DFT results

According to ωB97M-V/C-PCM//B3LYP-D4, the aqueous oxidation of the Ge-Ge bond of GeH(GeH3)(OH)-GeH3 (a cluster model of germanium) by H2O2 with F⁻ (3 further explicit waters, etchant at 1 mol/L, its parts already together, an alternative to the lowest path found, multistep oxidation) (remark: this method missed its lab check; ωB97M-V's barriers for Ge and SiGe are far above those from measured etch rates) has a Gibbs free energy barrier at 25 °C (largest rise from the reactants or any preceding minimum) of 139.9 kJ mol⁻¹.
At the optB88-vdW on rev-vdW-DF2 geometries level, an ordered monolayer of the carboxylic acid C7HF5O2 (R-COOH → RCOO* + H*, R = pentafluorophenyl, H* on a surface anion) on bare monoclinic ZrO2(-111) (3.38 molecules per nm², 3 per cell) (remark: not checked against measurements) shows a monolayer formation energy per molecule from the uncoated substrate and the vapor (negative values favorable) of -2.92 eV.
According to r2SCAN+rVV10//rev-vdW-DF2, the reaction SiH2I2* → SiH2I* + I* on Si-terminated IrSi(011) (axes b < a < c) precovered with 2.5 CH2CHCH2 per nm² (A = 1.57 nm²) (remark: the same calculation in rev-vdW-DF2 missed its lab check on clean surfaces' barriers; any barrier to entering the layer is left out; the saddle is mainly another motion than the bond's breaking) has an E_TS relative to the gas-phase reactant of 0.36 eV.
At the PBEsol ΔSCF on r2SCAN+rVV10 geometries level, a surface Hf atom (bonded to 4 O, and to O of the adsorbate; 0.8 Å below the adsorbate-free surface's top heavy atom) beside reacted iPrOH (split into C3H7O (on Hf) and H (on O)) on clean monoclinic HfO2(001) slab (0.95 nm⁻² coverage) (remark: its lab check passed, but had no case like this; the surface is metastable, as it has a lower form; other products may be lower; less sure for a transition metal in a compound) shows an E_B(Hf 4f7/2) − E_B(substrate Hf 4f7/2) of -0.31 eV.
According to harmonic transition-state theory on r2SCAN+rVV10//rev-vdW-DF2, the reaction Cu(hfac)(cod)* → Cu(cod)* + hfac* on Al-terminated θ-CuAl2(001) precovered with 15.9 Al per nm² (1.83 nm² cell, cod: 1,5-cyclooctadiene, hfac: hexafluoroacetylacetonate) (remark: the same calculation in rev-vdW-DF2 missed its lab check on clean surfaces' barriers; the surface itself rearranges; the saddle has no imaginary mode on a rigid slab; may be too fast, as any rise to the separated fragments isn't counted) has a log₁₀ of the forward rate constant k_f (s⁻¹) at 200 °C of 10.7, a log₁₀ of the forward rate constant k_f (s⁻¹) at 300 °C of 11.0 and a log₁₀ of the forward rate constant k_f (s⁻¹) at 400 °C of 11.2.
According to PW6B95-D3(BJ)//ωB97X-D3(BJ), the reaction of Pt(CH3)2(CO)2 with CH3CH2OH to form Pt(CH3CH2O)(CH3)(CO)2 and CH4 in the gas phase (remark: the same calculation in ωB97M-V missed its lab check on activation energies) has a 298 K activation enthalpy for the singlet channel measured from the separated-reactant asymptote of 160.5 kJ mol⁻¹.
At the r2SCAN+rVV10//rev-vdW-DF2 level, CH3CH(CH3)OH* on PF3-precovered Ru(0001), 2.9 PF3 nm⁻² (A = 1.02 nm²) (remark: the same calculation in rev-vdW-DF2 missed its lab check on clean surfaces) shows a binding energy to the surface (negative if bound) of -1.24 eV and a weakening of adsorption relative to the clean surface (positive if weaker) of -0.13 eV.
At the HSE06 level, Se replacing O in β-Ga2O3 in C2/m (O site surrounded by 4 Ga atoms averaging 2.01 Å away, m_tot(q = +5) = 1 μB, m_tot(q = +4) = 0 μB) (remark: it has rearranged away from the named sites; one charge is never the lowest (negative U); an unsure charge correction) shows a configuration coordinate displacement ΔQ for the +5/+4 transition of 3.11 amu^½ Å and a ΔR_max between charge states +5 and +4 of 0.20 Å.
According to rev-vdW-DF2//r2SCAN+rVV10, the reaction Ga(C2H5)3(g) → Ga(C2H5)2* + C2H5* (dissociative adsorption; Ga(C2H5)2 goes to the P atom and C2H5 to the In atom) at two top atoms that face each other across a trough (bare In and bare P) on clean (110)-oriented InP surface (surface supercell of 1.47 nm²) (remark: not checked against measurements) has an adsorption energy before reaction (negative if bound) of -1.27 eV and an overall reaction energy, from the separated reactants to the product of -1.23 eV.
According to rev-vdW-DF2, solid Cr(C8H13O3)3 (C8H13O3 has SMILES CC([O-])=CC(=O)OC(C)(C)C) (molecular crystal, P21/c symmetry, primitive-cell Z = 4, hypothetical structure with the Fe analogue as template) has a density of 1.339 g cm⁻³ and a unique-axis length of 15.957 Å.
According to optB88-vdW//rev-vdW-DF2, the elementary step *ScBr2 → *ScBr + *Br over Sc/Si-terminated ScSi(010) (lattice parameters ordered c < a < b) (remark: this method puts whole depositions too far uphill) has a surface reaction energy ΔE, each adsorbate in its own cell of 0.72 eV.
According to DD-r2SCAN + one-dimensional multiphonon theory with HSE06 coupling, a native Si interstitial in Si (N↑ − N↓ equivalent to 1 μB at q = +1 and 0 μB at q = 0, higher-lying local minimum at q = 0) (remark: one charge is never the lowest (negative U); one vibration describes it poorly; from an extrapolated curve; such values missed their lab check badly, and real capture can be far faster) has an electron trapping cross-section at room temperature, direct multiphonon mechanism, trap charge +1 before capture of 3.7e-15 cm² and a direct multiphonon-emission cross section for valence-band hole capture at room temperature, q = 0 of 1.7e-15 cm².
At the r2SCAN level, an N dangling bond (backed by three Ga) near the interface of Si3N4 on the polar faces of GaN (0.9 Å into the GaN from interface 2, the N face, (000-1), of GaN against Si3N4, total charge 0, reaction: N• + H2 → N-H + H) (remark: one path at one site in one model; an end point may not be fully relaxed; not checked against measurements) shows a ΔE_rxn (separated reactants → separated products) of -0.16 eV.
According to harmonic transition-state theory on r2SCAN+rVV10//rev-vdW-DF2, breakdown of Hf(NH3)F already adsorbed on Hf/N-terminated HfN(100) into HfF* and NH3* (remark: the same calculation in rev-vdW-DF2 missed its lab check on barriers) has a log₁₀ of the forward rate constant k_f (s⁻¹) at 200 °C of 4.3, a log₁₀ of the forward rate constant k_f (s⁻¹) at 300 °C of 5.8, a log₁₀ of the forward rate constant k_f (s⁻¹) at 400 °C of 6.9 and a common logarithm of the rate constant of the back reaction in s⁻¹ per site, at 300 °C and unit coverages of 5.3.
According to PBEsol on r2SCAN geometries, B on Ta's site in amorphous Ta39Al14N47 (mean over sites) (remark: not checked against measurements; a learned potential made the glass; some hops don't start from their lowest state; sites were chosen for an easy hop of the host's atom) has an energy barrier for hopping into an adjacent Ta vacancy of 0.80 eV.
At the r2SCAN level, an additional zinc atom in the amorphous Ti38B25N37 matrix (relaxation started from the biggest holes in the network, averaged over sites) (remark: not checked against measurements; a learned potential made the glass) shows a heat of solution relative to bulk Zn of 1.27 eV.
At the PBEsol (partly with r2SCAN force constants) + T-matrix and Boltzmann transport level, Co on C's site in 3C-SiC in F-43m (charge +2, 1 unpaired electron, Co relaxed off the site, like an interstitial beside a vacancy, no free-carrier scattering, 1e20 defects/cm³) (remark: the same calculation in r2SCAN missed its lab check on dopants that give free carriers; the defect's scattering is probably a little low; leaves out scattering by the defect's spin or reorientation; from a small supercell, whose images affect the defect strongly; the force constants are rough; sensitive to a small gap between the defect's levels) shows an average phonon-defect scattering rate at 2 THz of 1.3 ns⁻¹, an average phonon-defect scattering rate at 3 THz of 22 ns⁻¹, an average phonon-defect scattering rate at 4 THz of 180 ns⁻¹, an average phonon-defect scattering rate at 6 THz of 200 ns⁻¹, an average phonon-defect scattering rate at 8 THz of 190 ns⁻¹ and an average phonon-defect scattering rate at 12 THz of 180 ns⁻¹.
At the HSE06 ΔSCF level, an N atom (bonded to 2 Si at 1.61 to 1.64 Å with an angle of 117°; 0.0 Å from the defect's centre; 4.4 Å into the amorphous Si3N4 from the interface) at an N dangling bond (backed by two Si) (charge -1; 4.4 Å into the amorphous Si3N4 from the interface) in a stack of layer of SiO2 on top of Si3N4 (remark: atoms' shifts narrowly missed their lab check; one small model of the interface) shows a N 1s BE shift (reference: mean peak position inside the amorphous Si3N4, defect absent) of -2.62 eV.
At the r2SCAN level, interfacial Mg at coincident Mo(110)/3C-SiC(111) (Si-terminated) (A = 0.84 nm² per solute, coincidence lattice of 6:5 surface meshes, azimuthal rotation 19.5°, SiC strained by 2.3% and 0.2%) (remark: not checked against measurements; an idealized interface, with no sites tried inside the SiC) shows a ΔE_seg^s, bulk Mo substitutional site → Mo fracture surface (negative if segregation is favored) of -1.56 eV.
At the rev-vdW-DF2 level, the band of the rock of CH3 bonded to N (mixed with the rock of CH3 bonded to C; the higher in wavenumber of 2 such; 2 modes per cell) at the reacting site before the step O-H* + (O)2Hf(NEtMe)2* → (O)3Hf(NEtMe)* + HNEtMe (earlier: Hf(NEtMe)4 binds at O-H and loses NEtMe as HNEtMe, then the grafted group loses NEtMe as HNEtMe to another O-H) on amorphous SiO2 surface with 4.1 OH groups per nm² (simulation cell of 1.5 nm²) (remark: not checked against measurements; one small patch, and a learned potential made the glass) shows an infrared band strength per cell for out-of-plane polarisation of 38 km/mol.
At the r2SCAN+rVV10 level, non-polar orthorhombic (Pbcn) HfO2 with Mg on 6.25% of the cation sites and Mo on 6.25% of the cation sites (stress-free, one quasi-random Hf28Mg2Mo2O64 cell) shows an effective coordination of O atoms of 2.8 and a mean bond distance of O to its bonded neighbours of 2.055 Å.
According to HISS, a regular Zr-O bond near the interface of monoclinic ZrO2(001) on amorphous SiO2 (0.3 Å into the monoclinic ZrO2 from interface 1, total charge 0, reaction: Zr-O + H2 → Zr-H + H-O) (remark: one path at one site in one model; not checked against measurements) has a forward reaction barrier of 1.73 eV, a reverse energy barrier of 0.65 eV and an E_FS − E_IS of 1.08 eV.
At the r2SCAN+rVV10 level, a free-standing (111) film of 5 cation layers cut from cubic (fluorite, Fm-3m) CeO2 (with 1 × (3 O replaced by 2 N) on each face per 51 Å² cell) (remark: not checked against measurements) shows a surface energy per unit area (mean of both faces, relative to the crystal and free NH3 and H2O at 0 K) of 2.9 J/m^2, an energy relative to the bulk cubic (fluorite, Fm-3m) phase and free NH3 and H2O at 0 K of 913.3 meV per cation, an energy to replace 3 O of the bare film with 2 N, using NH3 and producing H2O (negative if favored) of 5.774 eV, an absolute difference in E_vac between the top and bottom surfaces of 0.00 eV and a shift in bulk-based ionization potential from the bare-slab value (averaged over both surfaces) of -0.95 eV.
According to PBE0-D3(BJ) on r2SCAN+rVV10 geometries, the reaction As-Se + HF → As-F + H-Se of one molecule with one As-Se bond in amorphous As2Se3 (at one 2.41 Å bond picked as typical, with the attacked As bonded to 3 Se, and the leaving Se to 2 As at an angle of 94° to the bond) (remark: a learned potential made the glass) has a calculated gamma-point energy gap of the simulation cell before exposure to the molecule of 2.62 eV, a calculated Γ-point band gap of the supercell in the pre-reaction complex of 2.60 eV and a calculated Γ-point electronic gap of the cell in the reaction's final state of 2.60 eV.
At the HSE06 level, a single P-for-N substitution in a free-standing monolayer of beta-ZrNCl (remark: not checked against measurements) shows a formation energy when neutral (from black P and N2 gas) of 4.01 eV.
At the rev-vdW-DF2 level, the reaction Ti(CH3)2(Cp)* → Ti(CH3)(Cp)* + CH3* on Si/Ti-terminated Ti5Si3(0001) (remark: this method puts whole depositions too far uphill; the program warned about an electronic state) shows a surface reaction energy ΔE, each adsorbate in its own cell of -0.91 eV.
According to HSE06 ΔSCF on r2SCAN+rVV10 geometries, a surface F atom (bonded to Al; 0.1 Å below the adsorbate-free surface's top heavy atom; one of 6 alike) beside intact adsorbed acetylacetone (enol) on AlN(0001) surface with three F atoms per four surface Al atoms (1.00 nm⁻² coverage) (remark: its lab check passed, but had no case like this; the slab has an unscreened polarization field; the slab's own field lowers the top's lines by roughly 0.55 eV against the substrate's; a bond of the surface opens) has a BE(F 1s) relative to E_vac of the surface prior to adsorption (single-line experimental calibration) of 690.26 eV.
At the rev-vdW-DF2//r2SCAN+rVV10 level, the ligand transfer F* + Ga(CH3)3 → CH3* + GaF(CH3)2, which hands CH3 to a top Zr atom (originally bonded to 6 F) on ZrF4 (β polymorph), (-111) surface (cell area 1.80 nm²) (remark: not checked against measurements) shows a ΔE_min of the bound states found relative to the separated reactants of -0.52 eV and a ΔE (most strongly bound state found → separated products) of 1.62 eV.
According to harmonic transition-state theory on r2SCAN+rVV10//rev-vdW-DF2, HCl* → Cl* + H* on Al/Ru-terminated RuAl(110) (remark: the same calculation in rev-vdW-DF2 missed its lab check on barriers; the saddle is mainly another motion than the bond's breaking; the slab's lower magnetic state isn't used) has a log₁₀ of the forward rate constant k_f (s⁻¹) at 200 °C of 12.8, a log₁₀ of the forward rate constant k_f (s⁻¹) at 300 °C of 12.8, a log₁₀ of the forward rate constant k_f (s⁻¹) at 400 °C of 12.8, a common logarithm of the rate constant of the back reaction in s⁻¹ per site, at 300 °C and unit coverages of -2.4 and a reactive sticking coefficient at 300 °C (log10) of 0.0.
At the HSE06 on r2SCAN geometries level, an O atom (bonded to 3 In; to 4 In without the defect; 2.51 Å from the defect) at an O vacancy holding two H (charge +2; as one H on metal and a hydroxyl; the missing O was bonded to 4 In; nearest metals In at 2.0 Å, In at 2.3 Å, In at 2.4 Å, In at 2.9 Å and In at 4.0 Å) in a-In2O3 (remark: such values missed their lab check; a learned potential made the glass) shows a nuclear quadrupole coupling constant C_Q of ¹⁷O of 5.25 MHz.
At the rev-vdW-DF2 level, the reaction Mo((CH3)3CN)2(N(CH3)2)2* → Mo(CH3C(CH2)(CH3)N)((CH3)3CN)(N(CH3)2)2* + H* on Si-terminated tetragonal MoSi2(112) precovered with 3.6 I per nm² (A = 1.65 nm²) (remark: the barrier may be too high, as the path starts above the reactants' lowest state) shows a length of the breaking C-H bond in the transition state of 1.70 Å, an abs(ν_imag) at the TS, rigid slab of 887 1/cm, a Bader charge on the adsorbate in the transition state (net) of -0.86 e and a ZPE(TS) − ZPE(reactant state) of -0.22 eV.
According to HSE06, Mg on Ga's site next to Mn on Ga's site in wurtzite GaN in P63mc (charge 0, spin 3/2, about Cs symmetry, nucleus: Ga with 4 N at 1.94 to 1.98 Å, 3.17 Å from the atom with the most spin, mean of 2 alike) (remark: the isotropic part lacks core polarization) has a smallest-magnitude principal value of the ⁶⁹Ga hyperfine tensor of 12.0 MHz, a ⁶⁹Ga principal hyperfine coupling constant (second largest in magnitude) of 12.5 MHz and a gallium-69 hyperfine parameter along the principal axis of strongest coupling of 14.4 MHz.